Simulation summary

Within DFT-HSE06, Hg on Al's site in wurtzite AlN [P63mc] (charge +1, spin 1, about Cs symmetry, nucleus: Al with 4 N at 1.88 to 1.90 Å, 1.9 Å from the atom with the most spin, mean of 2 alike) is found to have a quadrupole coupling eQVzz/h of ²⁷Al of 4.82 MHz, a field-gradient asymmetry η of 0.03, a net spin on the atom (in its Voronoi cell) of -0.002 electrons, a net s spin on the atom (in its PAW sphere) of -0.002 electrons, a net p spin on the atom (in its PAW sphere) of -0.004 electrons and a net d spin on the atom (in its PAW sphere) of 0.003 electrons.
A nearest-neighbor Zn_{Al}–C_{Al} pair in α-Al2O3 (charge +1, spin 1/2, about C1 symmetry, nucleus: Al with 6 O at 1.83 to 1.99 Å, 1.83 Å from the atom with the most spin) was studied in r2SCAN on HSE06 geometries, where its quadrupole coupling eQVzz/h of ²⁷Al equals -3.61 MHz and its net spin on the atom (in its Voronoi cell) equals -0.006 electrons.